* Rb₂TaSBr₅ (I4mm): PET-OMAD-S (machine-learned potential) heat of formation -1.42 eV per atom
* AuCuIn₂Te₄ (I4̄2m): TM heat of formation -0.13 eV per atom
* Au₃GeS₄ (I4̄2m): rev-vdW-DF2 heat of formation -0.07 eV per atom
* BaAg3Si (R3m): r²SCAN+SOC heat of formation -0.18 eV per atom